Simulation summary

Compound & Case & Functional & Remark & Mean phonon-defect scattering rate from the mass change alone (2 THz) [ns⁻¹] & Mean phonon-defect scattering rate from the mass change alone (3 THz) [ns⁻¹] & Mean phonon-defect scattering rate from the mass change alone (4 THz) [ns⁻¹] & Mean phonon-defect scattering rate from the mass change alone (6 THz) [ns⁻¹] & Mean phonon-defect scattering rate from the mass change alone (8 THz) [ns⁻¹] & Mean phonon-defect scattering rate from the mass change alone (12 THz) [ns⁻¹] \\
\hline
4H-silicon carbide & B substituting for Si, 4H polytype, Si(h) site, q = -1, no phonon-carrier scattering, defect concentration 1×10²⁰ cm⁻³ & PBEsol (partly with r2SCAN force constants) + T-matrix and Boltzmann transport & the same calculation in r2SCAN missed its lab check on dopants that give free carriers & 0.030 & 0.15 & 0.48 & 2.5 & 11 & 69 \\